Simulation summary

We ran r2SCAN meta-GGA on an O atom (bonded to 4 In; 3.10 Å from the defect) at an O vacancy (charge 0; the missing O was bonded to 3 In; nearest metals In at 1.6 Å, In at 1.9 Å, In at 2.1 Å, In at 3.6 Å and In at 3.6 Å) in amorphous ternary oxide containing indium and zinc in a mole ratio of 5 to 1 (remark: such values missed their lab check; a learned potential made the glass) and found that its nuclear quadrupole coupling constant C_Q of ¹⁷O is 1.41 MHz and its asymmetry parameter of the nuclear quadrupole interaction is 0.64.
We ran r2SCAN meta-GGA on an O atom (bonded to 1 In, 1 Ga and 2 Zn; 3.92 Å from the defect) at an O vacancy with one H 4.3 Å away (charge +1; as H on metal; the missing O was bonded to 3 Ga and 1 Zn; the metals nearest to the vacant site are Ga at 2.1 Å, Zn at 2.2 Å, Ga at 2.4 Å, Ga at 2.5 Å and Ga at 3.1 Å) in low-density amorphous InGaZnO4 (5.53 g/cm³) (remark: such values missed their lab check; a learned potential made the glass; the structure isn't a minimum in HSE06) and found that its nuclear quadrupole coupling constant C_Q of ¹⁷O is -1.92 MHz and its asymmetry parameter of the nuclear quadrupole interaction is 0.87.
When an O atom (bonded to 1 In and 3 Zn; 2.90 Å from the defect) at an O vacancy (charge +2; the missing O was bonded to 1 In and 3 Zn; nearest metals Zn at 2.5 Å, In at 2.8 Å, Zn at 2.9 Å, Zn at 3.0 Å and Zn at 3.1 Å) in amorphous ternary oxide containing indium and zinc in a mole ratio of 1 to 2 is calculated with LAK on r²SCAN geometries (remark: such values missed their lab check; a learned potential made the glass; the sign means little, as η is near 1), the nuclear quadrupole coupling constant C_Q of ¹⁷O is -2.34 MHz.
When an O atom (bonded to 3 In and 1 Ga; 2.76 Å from the defect) at an O vacancy (charge 0; the missing O was bonded to 3 In; nearest metals In at 1.6 Å, In at 1.9 Å, In at 2.3 Å, In at 3.3 Å and In at 3.5 Å) in amorphous In-Ga oxide (In:Ga = 2:1) is calculated with LAK on r²SCAN geometries (remark: such values missed their lab check; a learned potential made the glass), the nuclear quadrupole coupling constant C_Q of ¹⁷O is -2.17 MHz.
We ran HSE06 on r²SCAN geometries on an O atom (bonded to 4 Zn; 2.92 Å from the defect) at an O vacancy holding two H (charge +2; as one H on metal and a hydroxyl; the missing O was bonded to 2 Ga and 1 Zn; nearest metals Ga at 1.8 Å, Ga at 1.9 Å, Zn at 2.6 Å, Zn at 3.2 Å and Ga at 3.4 Å) in amorphous mixed oxide of indium, gallium and zinc in the atomic proportions 1:3:6 (remark: such values missed their lab check; a learned potential made the glass; the sign means little, as η is near 1) and found that its nuclear quadrupole coupling constant C_Q of ¹⁷O is 2.34 MHz.
When an O atom (bonded to 2 In and 1 Ga; 1.96 Å from the defect) at interstitial H (charge -1; as a hydroxyl; nearest metals Ga at 2.5 Å, Ga at 2.6 Å, In at 2.8 Å, In at 3.0 Å and In at 3.1 Å) in amorphous ternary oxide containing indium and gallium in a mole ratio of 1 to 2 is calculated with HSE06 on r²SCAN geometries (remark: such values missed their lab check; a learned potential made the glass; metals trap two of the electrons, and in HSE06 such forms are almost never as stable as charge +1; includes a lasting rearrangement of the glass), the nuclear quadrupole coupling constant C_Q of ¹⁷O is 5.64 MHz.
We ran r2SCAN meta-GGA on an O atom (bonded to 1 Ga and 2 Zn; 3.71 Å from the defect) at an O vacancy (charge +2; the missing O was bonded to 1 Ga and 2 Zn; nearest metals Zn at 2.5 Å, Zn at 2.5 Å, Ga at 2.8 Å, Ga at 3.1 Å and Ga at 3.4 Å) in amorphous ternary oxide containing gallium and zinc in a mole ratio of 1 to 1 (remark: such values missed their lab check; a learned potential made the glass; includes a lasting rearrangement of the glass) and found that its nuclear quadrupole coupling constant C_Q of ¹⁷O is 4.33 MHz and its asymmetry parameter of the nuclear quadrupole interaction is 0.83.
We ran r²SCAN with semicore states on an O atom (bonded to 3 Ga at 1.83 to 1.93 Å) in amorphous Ga-Zn oxide (Ga:Zn = 5:1) (defect-free, quenched sample 3) (remark: such values missed their lab check; a learned potential made the glass) and found that its nuclear quadrupole coupling constant C_Q of ¹⁷O is 5.69 MHz.